Computed values

PBEsol ΔSCF on r2SCAN+rVV10 geometries gives a Cl atom (in ClH3NSi; bonded to Si) of the adsorbed product of the step O-SiHCl2* + NH3 → O-SiHCl(NH2)* + HCl (earlier: SiHCl3 binds at O-H and loses Cl as HCl) on α-cristobalite SiO2(101) with 4.9 single silanols per nm² (coverage 0.61 per nm²) (remark: its lab check passed, but had no case like this; the product may have lower forms) a BE(Cl 2p3/2) relative to E$_{vac}$ of the surface prior to adsorption (single-line experimental calibration) of 205.97 eV.
rev-vdW-DF2 on r2SCAN+rVV10 geometries predicts that the reaction P=O + HCl → P(Cl)-OH of one molecule with one P=O bond in BPSG with an atomic ratio B:P:Si = 3:2:14 (modeled as Si$_{28}$B$_{6}$P$_{4}$O$_{75}$) (at one 1.46 Å bond picked as typical, with the attacked P bonded to 4 O, and the double bond's O to 1 P) (remark: the same calculation in r2SCAN+rVV10 missed its lab check on reaction energies; the glass is a bond-switching model; the molecule splits at another bond first) has a reaction energy ΔE referenced to the isolated molecule and the bare glass, negative if favorable of 0.83 eV.
r2SCAN with semicore states gives an O atom (bonded to 3 In and 1 Ga at 1.85 to 2.36 Å) (the lower in coupling of 2 such) in non-crystalline In-Ga oxide of metal composition In:Ga = 2:1 (pristine, quenched model 3) (remark: such values missed their lab check; a learned potential made the glass) a ¹⁷O quadrupolar coupling constant C_Q of -2.60 MHz.
harmonic transition-state theory on RPBE//rev-vdW-DF2 predicts that MoO$_{2}$Cl$_{2}$(ads) → MoO$_{2}$Cl(ads) + Cl(ads) on MoSi$_{2}$(112) (tetragonal, Si termination, I precoverage 5.6 nm⁻²) (1.24 nm² of surface per periodic cell) (remark: the surface itself rearranges; the layer rearranges into a higher form than its reference, and a lower one may exist; the search may have missed a lower arrangement of the layer; only an estimate, as no saddle converged; may be too fast, as any rise to the separated fragments isn't counted; further bonds break past the saddle; the reactant is unbound in this method, so this means little) has a log10(k$_{f}$/s⁻¹) at 200 °C of 7.7, a log10(k$_{f}$/s⁻¹) at 300 °C of 8.6 and a log10(k$_{f}$/s⁻¹) at 400 °C of 9.2.
HSE06-D3(BJ)//r2SCAN+rVV10 with a ωB97M-V cluster correction predicts that the etch step (*Ge)2GeBr2 + H2O(g) → (*Ge)GeBr2(OH) + *GeH (H2O breaking the Ge-Ge back bond; once the site has reacted with 1 Br2) on Br-terminated Ge(100)-(2×1) (one Br per dimer atom) (computational cell spanning 1.28 nm² in the surface plane) (remark: not checked against measurements; includes the strain of a crowded layer; one ligand starts as a bridge to another atom; other bonds change too) has an energy of the product state with respect to the non-interacting reactants of -0.62 eV.
HSE06 hybrid DFT gives S$_{\mathrm{O}}$-Fe$_{\mathrm{Ga}}$ in β-Ga$_{2}$O$_{3}$ (C2/m) (charge +2, spin 5/2, on the O site with 3 Ga at a mean 1.91 Å and the Ga site with 6 O at a mean 2.00 Å, about C1 symmetry, nucleus: O with 3 Ga at 1.88 to 2.11 Å and 1 Fe at 1.95 Å, 1.95 Å from the atom with the most spin) an atomic p spin population ρ$_{p}$ (PAW sphere) of 0.113 electrons.
r2SCAN+rVV10 predicts that the etch step (*Ge)(*Si)(*SiF)GeF + F(g) → (*Si)(*SiF)GeF2 + *Ge• (F• breaking the Ge-Ge back bond) on Si0.5Ge0.5(100)-(2×1), with one F on each dimer atom (at a site where one Ge atom starts bonded to F at 1.74, Si at 2.40, Si at 2.47, Ge at 2.44 Å, 1.22 nm² cell) (remark: not checked against measurements; its electronic state is in doubt; one random arrangement of the alloy) has a reaction energy ΔE$_{r}$ from the isolated reactants to the product of -3.05 eV.
DD-PBE0 on HSE06 geometries predicts that Y$_{\mathrm{Hf}}$-Ta$_{\mathrm{Hf}}$ in ferroelectric orthorhombic HfO$_{2}$ (charge +1, spin 1/2, about C1 symmetry, nucleus: Hf with 7 O at 2.08 to 2.25 Å, 2.11 Å from the atom with the most spin) (remark: the electron may be partly the host's own; the isotropic part lacks core polarization) has an A$_{iso}$(¹⁷⁷Hf) of -18.2 MHz and a ¹⁷⁷Hf dipolar HFC A$_{dip}$ (A∥ = A$_{iso}$ + 2A_dip) of -0.60 MHz.
rev-vdW-DF2 predicts that (CH$_{3}$)$_{3}$CNH$_{2}$* on Ir(111) with C5H5 preadsorbed at 1.9 nm⁻² (1.61 nm² of surface per periodic cell) (remark: the layer has a lower arrangement that the search missed) has a Bader charge on the adsorbate (net) of 0.16 e, a change in surface work function after adsorption of -0.45 eV and a wavenumber of the stiffest harmonic adsorbate mode of 3314 cm⁻¹.
r2SCAN+rVV10 on rev-vdW-DF2 geometries predicts that an ordered monolayer of the silanetriol C6H7F9O3Si (O-H* + R-Si(OH)3 → O-Si(OH)2R* + H2O, R = 1H,1H,2H,2H-perfluorohexyl) on hydroxylated α-Al$_{2}$O$_{3}$(0001) (15.3 bridging OH/nm²) (1-molecule cell, 2.56 molecules/nm²) (remark: not checked against measurements; the silanes aren't cross-linked) has an energy of reaction per attached molecule starting from the unfunctionalised substrate and the gas (negative if downhill) of -0.87 eV.
HISS predicts that the Zn$_{\mathrm{Si}}$ defect in 4H-SiC (P6$_{3}$mc) (h Si site, moment 2 μB for q = 0 and 1 μB for q = -1, metastable structure for q = 0 and -1) (remark: the spin is unsure) has a configuration coordinate displacement ΔQ for the 0/-1 transition of 1.13 amu^½ Å and a maximum atomic displacement between charge states 0 and -1 of 0.11 Å.
optB86b-vdW on r2SCAN geometries predicts that vacancy-assisted Ru migration in cubic NiAl (Pm$\bar{3}$m) (begun from Ru on an Al site and an Al vacancy, lowest pair configuration with Ru relocated to an Ni site) (remark: the same calculation in r2SCAN missed its lab check; a lower, disordered structure isn't counted; an upper bound) has an activation energy of diffusion at a fixed vacancy concentration of 1.69 eV.
r2SCAN+rVV10 gives one Ni atom adsorbed on the Ru(0001) slab with an applied equibiaxial tensile strain of 1.5% an adatom–Ru bond length (shortest) at the lowest-barrier diffusion transition state of 2.35 Å, a height above the topmost atom of the clean surface at the saddle point of the lowest-barrier hop of 1.83 Å, a Bader charge in the transition state (TS) of the easiest hop of 0.08 e and an abs(m$_{s}$) of the adatom from Hirshfeld partitioning, saddle point of the lowest-barrier hop of 1.06 Bohr magnetons.
r2SCAN on HSE06 geometries gives Zn on C's site in C (Fd-3m) (charge 0, spin 1, about C2v symmetry, nucleus: C with 4 C at 1.49 to 1.56 Å, 1.49 Å from the atom with the most spin, mean of 4 alike) an integrated spin magnetization in the atom's Voronoi volume of 0.005 electrons.
RPBE predicts that substitutional Mn_Cu at the coincidence boundary between θ-CuAl$_{2}$ (001) with Al termination and TiN (001) (1 solute per 0.72 nm², 1:4 surface unit cell match, twist angle 0°, TiN strain 0.3% and 0.3%) (remark: not checked against measurements; an idealized interface, with no sites tried inside the TiN) has an energy of the solute at its most stable segregation site minus that on a substitutional site in bulk CuAl$_{2}$ of -0.44 eV.
LAK with a full core hole on r2SCAN geometries predicts that an O atom (neighbours Ga at 1.96 Å (which has 4 O), Zn at 2.02 Å (4 O), Ga at 2.07 Å (4 O), Zn at 2.10 Å (4 O); 2.48 Å from the defect) at an O vacancy (charge +2; the missing O was bonded to 1 Ga and 3 Zn; nearest metals Ga at 2.1 Å, Zn at 2.3 Å, Zn at 2.4 Å, Zn at 2.5 Å and Zn at 3.2 Å) in amorphous Ga-Zn oxide (Ga:Zn = 1:2) (remark: such values missed their lab check; a learned potential made the glass) has a ΔE$_{onset}$ (O K-edge XAS, relative to the same atom without the defect) of 0.04 eV and an O K-edge absorption centroid shift relative to the same atom without the defect of -0.21 eV.